DFT results

Compound; Space group; Method; Remark; Formation energy referenced to the P63/mmc phases of ZrN and ZrC [meV/atom]
hexagonal Zr₃CN₂; P6₃22, hexagonal; r2SCAN; doubtful: it includes the strain energy of another functional's geometry; -0.380